Calculated properties

Cs2RbCdH5 (I4/mcm)
functional: r²SCAN shifted to the HSE06 gap
onset of direct absorption at 1 per μm: 3.87 eV
calculated onset above band gap: 0.38 eV
onset of direct absorption at 10 per μm: 4.96 eV
direct absorption at 589 nm: 0.00 per μm
efficiency of an ideal solar cell 0.5 μm thick by direct absorption: 0.6 %

YPt3Si (I4mm)
functional: r2SCAN
shear modulus: 64.7 GPa
Young's modulus: 173 GPa
Poisson ratio: 0.34
density: 13.3 g/cm³
hydrostatic bulk modulus: 180 GPa
universal anisotropy index: 0.55

Y2CoGa2 (C2/m)
functional: r2SCAN
bulk modulus: 75 GPa

Mg6Pd5Sb (Immm)
functional: r2SCAN
width of hyperbolic range: 0.00 eV
mean interband ε2 from 800 to 2500 nm: 43

Mg2Rh2Si (P4/mbm)
functional: r2SCAN
permittivity at 633 nm (ε1): 6.6
permittivity at 633 nm (ε2): 15

NbMnGe (I4/mmm)
functional: r2SCAN
net moment: 0.86 μB per atom

EuP5O14 (P21/c)
functional: HSE06
calculated least direct gap: 3.44 eV

AgTaSe3 (Cmcm)
functional: r2SCAN
permittivity at 633 nm (ε1): 16
permittivity at 633 nm (ε2): 6.7

WO3 (Im-3)
functional: r2SCAN
bulk over shear modulus: 0.50
longitudinal sound speed: 4.73 km/s
transverse sound speed: 3.49 km/s
mean sound speed: 3.75 km/s
Debye temperature: 475 K
minimum lattice thermal conductivity: 1.2 W/(m K)
experiment: WO3 (phase not stated): Debye temperature = 380 K (1 to 55 K, calorimetric, heat capacity)

KLiBaZnF6 (F-43m)
functional: HSE06
calculated least direct gap: 8.29 eV
calculated band gap with spin-orbit coupling: 8.28 eV

Pb2LaUS6 (R3)
functional: r²SCAN+rVV10 shifted to the HSE06 gap
refractive index at long wavelengths: 2.68
electronic permittivity: 7.18
refractive index at 589 nm: 2.98
birefringence at long wavelengths: 0.091
birefringence at 589 nm: 0.140
onset of direct absorption at 1 per μm: 2.28 eV

Sc3Bi2Se (C2/m)
functional: r²SCAN+rVV10
calculated band gap with spin-orbit coupling: 0.00 eV

SrNiTi(PO4)3 (R3)
functional: r²SCAN+U
electron mass (in the ab plane): 5.1 m_e
electron mass (along c): 2.3 m_e

LiCa2LaTe4 (P2/m)
functional: r²SCAN+rVV10
quadrupole coupling size (La): 23.0 MHz
highest NQR line (La): 4.93 MHz

Ti2MnNiPd2Al2 (P-4m2)
functional: r2SCAN
bulk modulus: 181 GPa

Ba2CaIn2O6 (I4/mmm)
functional: r2SCAN
quadrupole coupling size (Ca): 0.283 MHz
highest NQR line (Ca): 0.061 MHz
field gradient Vzz (In): 8.67 ×10²¹ V/m²
field gradient's asymmetry (In): 0.00
quadrupole coupling size (In): 162 MHz
highest NQR line (In): 27.0 MHz